Task: estimate the PBEsol result for tetragonal InAu3Ba (No. 107).
Answer: average volume per atom 24.8 A^3/atom

Q: What does SCAN give for orthorhombic sodium tetrachloromercurate(II) (No. 65)?
A: The formation energy from the elements is -1.50 eV/atom.